Compound, Case, Method, Remark, Result
H-passivated GaN(0001), "neutral P atom on N's site, θ(H) = 3/4, in-plane cell area 1.05 nm²", RPBE//r2SCAN+rVV10, r2SCAN+rVV10 missed its lab check; includes a rearrangement of the surface, "E_seg(6→4), negative = favourable -0.28 eV"
"GaAs(110), clean surface", "band of the As-Si stretch of Si bonded to As and three C (one mode per cell) at the reacting site after the step SiMe3(NMe2) → SiMe3* + NMe2*, 1.4 nm² surface cell", rev-vdW-DF2, not checked against measurements; the product may have lower forms, IR intensity per cell from the dynamic dipole normal to the surface 7.5 km/mol
thermal MoI4/NH3 ALD of Mo2N on β-Mo2N(001) with Mo/N termination, "doses: 10 Pa for 2 s then 100 Pa for 10 s, with 5 s purges", a mean-field microkinetic model on rev-vdW-DF2 (worse than guessing on published processes), "this model missed its lab check; the model lacks some of a nitride's states, so a lack of growth may be false; growth from the precursor alone may be false; saturation is unsure, as dense layers rebuild the surface; no growth of Mo2N; that may be false, as this functional puts deposition too far uphill", net per-cycle Mo growth at 100 °C 0.00 atoms/nm²; net per-cycle N growth at 100 °C 0.00 atoms/nm²; net per-cycle Mo growth at 200 °C 0.027 atoms/nm²; net per-cycle N growth at 200 °C 0.027 atoms/nm²
chd* → cyclo[CH2CHCHCHCHCH]* + H* on the (0001) facet of Ru precovered with 11.8 F per square nanometre, "1.02 nm² cell, chd: 1,3-cyclohexadiene", r2SCAN+rVV10//rev-vdW-DF2, "the same calculation in rev-vdW-DF2 missed its lab check on clean surfaces' barriers; the barrier may be too low, as DFT didn't follow the whole path; any barrier to entering the layer is left out", "E_a,app (from the gas-phase reactant) -0.56 eV"